DFT results

Compound & Case & Method & Remark & Result \\
\hline
isolated system of one neutral rubidium atom and one neutral strontium atom & lowest electronic state found, classical scattering by the repulsive part of the potential, by centre-of-mass energy & scalar-relativistic ωB97M-V & not checked against measurements & cross section for momentum transfer at an energy of 100 eV 5.37 Å²; cross section for momentum transfer at an energy of 300 eV 3.12 Å²; cross section for momentum transfer at an energy of 1000 eV 1.57 Å²; cross section for momentum transfer at an energy of 3000 eV 0.823 Å² \\
amorphous In-Ga-Zn oxide (In:Ga:Zn = 3:1:2) & In atom (bonded to 5 O; 3.75 Å from the defect) at interstitial H (charge -1; as a hydroxyl; nearest metals Zn at 2.4 Å, Zn at 2.4 Å, Zn at 2.6 Å, In at 2.6 Å and In at 2.7 Å) & r2SCAN & not checked against measurements; a learned potential made the glass; it may ionize in a larger cell; metals trap two of the electrons, and in HSE06 such forms are almost never as stable as charge +1; without the cell's charged background, about 0.2 eV higher per unit of positive charge; with the core hole its sign may differ & In 1s binding energy shift without final-state effects, relative to the In average in the defect-free film 0.12 eV; initial-state contribution to the In 1s binding energy shift, referenced to the same atom with no defect present -0.13 eV \\